Nb (Fd-3m), (111) surface, 6.6 Å film
functional: PBEsol
work function Φ: 4.49 eV
measured: Nb (bcc, Im-3m): work function 4.36 eV (single crystal, (111) face)

PdCu2Al (F-43m), (110) surface, 6.3 Å film
functional: vdW-DF-cx
work function Φ: 4.76 eV